DFT results

crystal & symmetry & case & theory & result \\
\hline
Rb2ScInI4Br2 & P-1 & - & r2SCAN & static k value 13.3 \\
BaSr2SnN & P4/mmm & - & WC & DOS near EF (about ±0.2 eV) 1.053 states/eV per atom \\
IrAg2Co3 & P2/m & - & LAK & DOS near EF (about ±0.2 eV) 0.607 states/eV per atom; DOS spin polarization near EF -59.10 %; maximum spin magnetic moment on a single atom 2.178 μB \\
ordered In0.5Ga0.5N & R3m & +1% (0001) biaxial strain & r2SCAN & cell parameter a 3.393 angstrom; c-axis lattice parameter 16.50 angstrom; density 6.437 g/cc; average nearest-neighbor distance 2.004 angstrom; shortest Ga–X distance (X in the first shell) 1.926 angstrom; longest Ga–neighbour distance in the first coordination sphere 2.046 angstrom \\